When a surface Ru atom (bonded to H and 9 Ru; 1.2 Å below the adsorbate-free surface's top heavy atom) beside intact adsorbed HexSH on Ru(0001)-p(2×2)-O (θ = 1/4, hcp sites) (at a coverage of 0.99/nm²) is calculated with r2SCAN+rVV10, the Ru–H bond length is 2.04 angstrom, the Ru-Ru bond length (min) is 2.56 angstrom and the longest Ru–Ru bond is 2.71 angstrom.